Calculated properties

* one additional C atom incorporated in an amorphous Ta36Si14N50 matrix, averaged over supercells, no ZPE correction: RPBE on rescaled r2SCAN geometries (remark: not checked against measurements; a cell of the glass isn't fully settled; the settled glass's own saddles weren't calculated, which makes the barrier unsure; a most stable site has a host atom moved to another place, and a lower one may have been missed; for H in metallic glasses such barriers are mostly above the measured ones; a learned potential made the glass) activation energy of diffusion 2.92 eV
* bare α-Al2O3(0001), reaction Zr(NEtMe)4 → Zr(NEtMe)3* + NEtMe* (dissociative adsorption), 1.37 nm² cell: HSE06-D3(BJ)//r2SCAN+rVV10 computed gap of the thin slab with its surface states (before the step) 6.16 eV, highest occupied level of the slab (before the step, relative to vacuum) -7.43 eV, lowest unoccupied level of the slab (before the step, relative to vacuum) -1.27 eV, computed gap of the thin slab with its surface states (at the transition state) 3.60 eV, computed gap of the thin slab with its surface states (with the products adsorbed) 3.08 eV
* bare Rh(111) surface, band of the skeletal bend at N bonded to two C and two Rh (mixed with the rock of CH3 bonded to N; symmetric Rh-N stretch of N bonded to two C and two Rh; one mode per cell) at the reacting site after the step SiMe3(NMe2) → SiMe3* + NMe2*, computational cell 1.0 nm² in area: rev-vdW-DF2 (remark: such values missed their lab check in r2SCAN+rVV10; the product may have lower forms) harmonic wavenumber 509 cm-1
* alpha-quartz SiO2 [P3221, no. 154], Zr atom occupying a Si lattice site complexed with interstitial O (Zr_Si–O_i), total magnetic moment 1 μB for q = +1 and 0 μB for q = 0: hybrid DFT (HSE06) (remark: it has rearranged away from the named sites; such values missed their lab check) relaxation energy (charge +1, from the geometry of charge 0) 1.81 eV, relaxation energy (charge 0, from the geometry of charge +1) 2.94 eV
* gaseous BF2(NH3), name: amminedifluoroboron: binary-encounter-Bethe (BEB) theory on G0W0 levels//ωB97X-D3(BJ) (remark: not checked against measurements) electron energy at the peak of the ionization cross section 94 eV
* Ge(100)-(2×1), with one OH and one H on each dimer, and every OH on the same side of the row, surface Ge atom (bonded to 3 Ge, and to C of the adsorbate; 1.5 Å below the adsorbate-free surface's top heavy atom) beside reacted ZnEt2 (split into C2H6OZn (with OH from the slab, on O) and C2H5 (on Ge)), coverage 0.78 per nm²: r2SCAN+rVV10 (remark: other products may be lower) shortest bond length Ge-Ge 2.45 Å, longest bond length Ge-Ge 2.50 Å, bond length Ge-C (to the adsorbate) 1.98 Å
* 4H-SiC, B atom occupying a Si lattice site complexed with a Cl atom occupying a C lattice site (BSi–ClC), 4H polytype, charge -1, C1 symmetry, atom: the defect's B, with 3 C as neighbours: PBEsol at r2SCAN's lattice single-atom (Einstein) wavenumber (stiffest axis, with all other atoms held) 748 cm-1
* TaN [P-62m, no. 189], Co atom occupying a Ta lattice site (CoTa), lowest of the nonequivalent sites, elemental-reference or zero-vacancy-energy bounds for the rich limits, equilibrium with other compounds disregarded: optB86b-vdW on r2SCAN geometries (remark: not checked against measurements; may not be converged with the cell's size) solution energy (Ta-rich, Co from bulk Co) 3.08 eV, solution energy (N-rich, Co from bulk Co) 0.40 eV
* BH3* dissociation to BH2* + H* on N(CH3)2/Mo(110) with 4.5 N(CH3)2 species/nm², slab area 1.12 × 10⁻¹⁴ cm² per cell: harmonic transition-state theory on optB88-vdW//rev-vdW-DF2 (remark: the same calculation in rev-vdW-DF2 missed its lab check on clean surfaces' barriers; the layer rearranges into a higher form than its reference, and a lower one may exist) log10 of the forward rate constant in s⁻¹ (200 °C) 11.4, log10 of the forward rate constant in s⁻¹ (300 °C) 11.7, log10 of the forward rate constant in s⁻¹ (400 °C) 12.0, log10 of the backward rate constant in s⁻¹ (300 °C, per site at unit coverages) 10.1
* Pd2Al3 [P-3m1, no. 164], freestanding NW (wire axis ∥ [10-10], D = 0.74 nm), 20 atoms/cell, cell formula Al12Pd8: DFT (r2SCAN) share of the bulk's bonds lost in the ideal cut (bonds of up to 3.08 Å) 32 %, share of undercoordinated atoms in the ideal cut 90 %
* rhombohedral perovskite LaAlO3, Ga interstitial (Ga_i), ground-state configuration along the migration path: hybrid DFT (HSE06) (remark: rough, as the host's stress is far from linear; a rival form or path lies close; not checked against measurements) relaxation volume (charge +1, Fermi level at the valence band top) 23.0 Å³, relaxation volume (charge +1, Fermi level at the conduction band bottom) 21.5 Å³
* amorphous Hf0.5Zr0.5O2 film on amorphous SiO2, Si atom (bonded to 4 O at 1.58 to 1.65 Å; 3.3 Å from the defect's centre; 0.7 Å into the amorphous SiO2 from the interface) at interstitial H (charge -1; 0.5 Å into the amorphous SiO2 from the interface) in a stack: HSE06 ΔSCF (remark: atoms' shifts narrowly missed their lab check; one small model of the interface; includes a wider rearrangement of the stack; the frozen core made Si's shifts 12% too large in test molecules) core-level Si 2p binding-energy shift (relative to the mean line inside the amorphous SiO2 without the defect) -0.71 eV
* GaN, interstitial N complexed with interstitial N (N_i–N_i), charge 0, C1 symmetry, local vibrational mode: the 4th highest of 7 found about its light atoms, in a phonon gap: DFT (r2SCAN) (remark: its lab check passed, but had no case like this) isotope shift of the harmonic wavenumber (¹⁵N in place of ¹⁴N at both of the defect's N) -3.9 cm-1, isotope shift of the harmonic wavenumber (¹⁵N in place of ¹⁴N at a nearby N) -6.5 cm-1
* extra O atom at an interstitial site near the amorphous Al2O3/amorphous InGaZn4O7 interface, 0.1 Å inside a-Al2O3 from interface 1, coordinated by 2 O (q = +2) or by 2 Al and 3 Zn (q = -2): HISS (remark: one site in one model; not converged with the cell's size; its depth differs with its charge; the same calculation in HSE06 missed its lab check) transition level above valence band of amorphous InGaZn4O7 (+2/0) 1.49 eV
* oxygen interstitial defect in a-In-Ga-O, In/Ga = 1/1, where the defect of charge 0 is a peroxide species, first O coordinated to Ga at 1.90 Å and In at 2.18 and 2.53 Å, second to In at 2.13 and 2.43 Å: HISS (remark: a learned potential made the glass; not checked against measurements, and a related check on crystals missed; one site in one model) transition level below conduction band (0/-2) 1.47 eV
* clean C54-TiSi2(001) slab, W atom (in Cl3W; bonded to 3 Cl, and to 2 Si and 2 Ti of the surface) of reacted WCl6 (split into Cl3W (on Si and Ti) and 3 × Cl (on Ti)), surface coverage 0.64 nm⁻²: r2SCAN ΔSCF on r2SCAN+rVV10 geometries (remark: not checked against measurements; the thin slab distorts; the surface is metastable, as it has a lower form; other products may be lower; less sure for a transition metal in a compound) core-level W 4f7/2 binding-energy shift (relative to W bonded to 6 Cl in gaseous WCl6, after adding the adsorbate-free surface's work function) -7.96 eV, initial-state part of the W 4f7/2 shift (relative to W bonded to 6 Cl in gaseous WCl6, after adding the adsorbate-free surface's work function) -4.99 eV, final-state (screening) part of the W 4f7/2 shift (relative to W bonded to 6 Cl in gaseous WCl6, after adding the adsorbate-free surface's work function) -2.97 eV
* Ru [P63/mmc, no. 194], H-N interstitial pair, pair at 5.06 Å in a cell of 96 lattice sites, no bridging host atoms, 6 Ru in the first shell of H, 6 in that of N: DFT (r2SCAN) (remark: not checked against measurements) binding energy (positive if they attract) -0.014 eV
* α-PdCl2(110), reaction Pd(PEt3)* + PEt3(g) → Pd(PEt3)2* at a top Pd atom (originally bonded to 4 Cl), periodic surface cell, 1.55 nm² in area: RPBE//r2SCAN+rVV10 (remark: not checked against measurements) reaction energy of the ligand's uptake -0.30 eV
* C [Fd-3m], interstitial B, net spin 1 μB at charge 0 and 0 μB at charge -1: HISS (remark: the same atoms are lower as another defect; may be a broken-symmetry spin state; it has rearranged away from the named sites) mass-weighted displacement ΔQ between the charge states (0/-1) 1.15 amu^½ Å, largest displacement of an atom between the charge states (0/-1) 0.17 Å
* SiO2 on (1-100)-oriented GaN, N atom (bonded to 4 Ga at 1.95 to 1.97 Å; 3.2 Å from the defect's centre; 3.4 Å into the GaN from the interface) at an N vacancy (charge +1; 4.4 Å into the GaN from the interface) in a stack: PBEsol ΔSCF on HSE06 geometries (remark: atoms' shifts narrowly missed their lab check; one small model of the interface) core-level N 1s binding-energy shift (relative to the mean line inside the GaN without the defect) 0.49 eV, initial-state part of the N 1s shift (relative to the mean line inside the GaN without the defect) 0.58 eV, final-state (screening) part of the N 1s shift (relative to the mean line inside the GaN without the defect) -0.09 eV
* aqueous complexation reaction [TiO(H2O)5]2+ + C9H7NO = [TiO(C9H7NO)(H2O)4]2+ + H2O, ligand, in any protonation state: 8-hydroxyquinolinate: r2SCAN-D4/SMD//B3LYP-D4 with 12 explicit outer waters (remark: not checked against measurements, and ωB97M-V/SMD's mean absolute error on binding constants is 2.5 log units) log10 of the equilibrium constant at 25 °C 8.3
* GaEt3 adsorbed on bare AlN(10-10), 1.08 intact molecules per nm²: ωB97M-V//r2SCAN+rVV10 (remark: not checked against measurements; at best metastable, as a reacted form is lower in r2SCAN+rVV10) adsorption energy (negative if bound) -2.91 eV
* layered hexagonal phase of GaN containing calcium at 25% and germanium at 25% of the cation sites, constrained to stay flat, 0 GPa, Ga24Ca12Ge12N48 quasirandom supercell, single configuration: r2SCAN+rVV10 volume per cation site 24.55 Å³, c/a ratio 1.337
* one additional C atom incorporated in an amorphous Ta50Si20N30 matrix, averaged over supercells, no ZPE correction: PBEsol on rescaled r2SCAN geometries (remark: not checked against measurements; a cell of the glass isn't fully settled; a most stable site has a host atom moved to another place, and a lower one may have been missed; a learned potential made the glass) solution energy at the most stable site (per atom, from diamond) -0.51 eV